First-principles data

a-SiBCN containing 8 at.% H (Si$_{28}$B$_{24}$N$_{54}$C$_8$H$_{10}$ cell), one Xe atom, at one cell's bottleneck, in a ring of 5 Si, 2 B, 2 C and 5 N atoms, centred 1.78 Å from the nearest atom of the undisturbed glass, closest contact Xe to B 2.46 Å | r²SCAN+rVV10 (remark: the glass is a bond-switching model) | distance covered in the barrier-crossing hop 10.9 angstrom | maximum net displacement of a glass atom in the jump over the barrier 1.5 angstrom | diffusion barrier of that individual hop from its less stable site, with coarser settings 3.59 eV | activation energy for that single hop out of the deeper well (coarser computational settings) 3.62 eV